rhombohedral AgCdI3 [R-3] by hybrid DFT (HSE06) => magnetization M 0.00 Bohr magnetons per atom
cubic Ti7Nb2N9 [Fm-3m] by DFT (r2SCAN) => magnetization M 0.00 Bohr magnetons per atom
monoclinic YMg5 [P21/m] by DFT (r2SCAN) => magnetization M 0.00 Bohr magnetons per atom
cubic Ti7Pt8ZnSi8 [F-43m] by DFT (r2SCAN) => magnetization M 0.00 Bohr magnetons per atom
cubic Hf4Ir7Ge6 [Im-3m] by DFT (r2SCAN) => magnetization M 0.00 Bohr magnetons per atom
Mg5BeAl8Si6C15 [Cmcm] by DFT (LDA) => magnetization M 0.00 Bohr magnetons per atom
tetragonal CaY2Be2P4ON10 [P4bm] by DFT (r2SCAN) => magnetization M 0.00 Bohr magnetons per atom
tetragonal KCu2GeSe4 [I-42m] by r2SCAN+rVV10 (remark: the magnetic order is undecided) => magnetization M 0.04 Bohr magnetons per atom